DFT results

compound, system, method, remark, relative stability of the Ti_Ir–V_Ir pair (energy above the most stable Ti state there) [eV]
Ti diffusion along the coincidence interface of Ir(111) with Ti-terminated TiN(111), "commensurate 16:13 interface supercell, rotated 13.9°, TiN strained 0.8%/0.8%", PBEsol, "the same calculation in r2SCAN missed its lab check; an idealized interface; metastable, as the host can rebuild around the defect", 1.49